Calculated properties

At the r²SCAN level, CaNi4Ga6 (P-6m2) shows a shear modulus of 50 GPa and a Young's modulus of 132 GPa.
According to HSE06, KIn6As5Te2 (P-4m2) has a theoretical least direct gap of 0.58 eV and a theoretical band gap with spin-orbit coupling of 0.48 eV.
According to r²SCAN+rVV10, a CsGaAl2As2Te2(001) slab (I-4m2) has a semilocal ionisation energy of 1.14 eV and a semilocal electron affinity of -0.19 eV.
At the r²SCAN level, Eu6TeO12 (R-3) shows a volume of 14 Å³ per atom.
According to HSE06, Sn5O6 (P-1) has a theoretical band gap of 2.3 eV.
According to r²SCAN, Sr4Ti4O11 (Amm2) has a volume of 13 Å³ per atom.
According to r²SCAN, CdTe (I-43d) has an electronic permittivity by r2SCAN of 8.79. Experiment gives CdTe (zincblende, F-43m) an electronic permittivity of 7.1 (300 K).
According to HSE06, Li2MgCl4 (P4122) has a theoretical least direct gap of 7.24 eV.
At the G₀W₀@r²SCAN level, KB5C (P4mm) shows a theoretical band gap by G0W0 of 2.06 eV.
At the r²SCAN+rVV10 level, Cs2TeSe4 (C2/m) shows a theoretical band gap of 1.2 eV.
At the r²SCAN level, Sc2Hf4TaN8 (I4/mmm) shows a formation energy of -1.9 eV per atom.
At the r²SCAN+rVV10 level, K2Pt3Ge4 (I4/mmm) shows a volume of 22 Å³ per atom.
At the r²SCAN+U, Reuss's bound at 300 K level, BaCuO2 (P42/mmc) shows a Reuss bulk modulus at 300 K by r2SCAN+U of 106.2 GPa. When BaCuO2 (Im-3m) is measured, the bulk modulus is 114 GPa.
According to HSE06, Ba5Ru2O9(O2) (C2/c) has a theoretical least direct gap of 2.72 eV.
According to HSE06, Zn3BeO4 (Pmn21) has a theoretical band gap of 3.5 eV.
According to r²SCAN, CsCu3Sc12Ge3Te12 (P-62m) (remark: the magnetic order is undecided) has a largest atomic moment of 0.19 μB, a magnetisation of 0.03 T, a size of the spin polarisation at Fermi level of 7 % and a lead of parallel spins over the best other order of 0.0 meV per magnetic atom.
At the r²SCANh level, Al4Ge3O12 (P21212) shows a net magnetic moment of 0.0 μB per atom.
According to r²SCAN, an ordered NiGe0.125Si0.875(100) slab (P-1) (treated as non-magnetic) has a surface energy of 1.8 J/m².
At the r²SCAN level, Lu6Zr13N20 (R-3m) shows a volume of 12 Å³ per atom.
According to r²SCAN, Li6SrPb2O6 (R-3) has a bulk modulus of 65 GPa.
According to r²SCAN, Cd2In2Te5 (C2) has an electronic permittivity by r2SCAN of 8.33.
According to r²SCAN, Al2NbN4H2 (P63/mmc) has a density of 3.81 g/cm³, an energy above competing phases of 76 meV/atom, a cohesive energy of 5.23 eV/atom and a states at Fermi level of 0.16 per eV per atom.
At the r²SCANh level, Sr16Bi7PtSc7SnO48 (P-1) shows a density of 6.52 g/cm³.
At the r²SCAN+rVV10 level, NaCu3S2 (I-42d) shows a formation energy of -0.5 eV per atom.
At the HSE06 level, SbAsO4 (P21/m) shows a theoretical least direct gap of 4.94 eV and a theoretical band gap with spin-orbit coupling of 4.66 eV.
According to r²SCAN+rVV10, ScInTe2 (R-3m) has a net magnetic moment of 0.0 μB per atom.
At the r²SCAN level, CoCr2O6 (P42/mnm) shows a theoretical band gap of 0.0 eV.
At the r²SCAN level, Li2Pt3B (P4332) shows a density of 12.95 g/cm³, a cohesive energy of 5.00 eV/atom and a states at Fermi level of 0.303 per eV per atom.
At the the study of doping limits (r²SCAN, against HSE06's band edges) level, Ca7PbO8 (Fm-3m) shows a p-type doping limit above the valence-band top of 0.55 eV and a n-type doping limit below the conduction-band bottom of 2.21 eV.
At the r²SCAN level, Na2NiAl10O17 (R-3m) shows a largest atomic moment of 1.63 μB, a magnetisation of 0.00 T and a lead of parallel spins over the best other order of -4 meV per magnetic atom.
According to r²SCAN, the (10-1) surface of Pd16B3 (C2/c) has a surface energy of 1.7 J/m².
According to r²SCAN, Y5Ge4 (Cmce) has a mean energy of a set of vacancies of 1.58 eV.